Calculated properties

Compound & Symmetry & Case & Theory & Result \\
\hline
monoclinic Rb2Tl2PbO6 & C2/m & - & r²SCAN & density ρ 7.40 g/cm3; E_hull (compound itself excluded from the hull) -8 meV atom⁻¹; cohesive energy per atom 3.45 eV per atom \\
ZrW2 & Fd-3m & (311) surface & r²SCAN & surface energy σ 3.1 J/m² \\
cubic Ga8BiSb7 & F-43m & - & r2SCAN+rVV10 & net spin moment 0.0 Bohr magnetons per atom \\
rhombohedral HfZrCN (10-14) & R3m & - & r²SCAN & surface energy σ 1.7 J/m² \\